First-principles data

Formula & System & Method & Remark & Mean surface-adsorbate C-O bond length [Å] & Average total Bader charge of the largest chemisorbed fragment of a molecule [e] & Dipole moment change per cell with respect to the uninhibited surface (positive end outward = positive) [e Å] \\
\hline
a-SiO$_{2}$ (4.1 OH/nm²) & inhibitor layer of 1-hexene (bound by BuCHCH2 + H* → C6H13*), 1.45 nm² cell, 0.7 molecules per nm² & r2SCAN+rVV10 & one patch of a glass that a learned potential made; the slab has a lower form; this layer may not form & 1.44 & 0.62 & 0.00 \\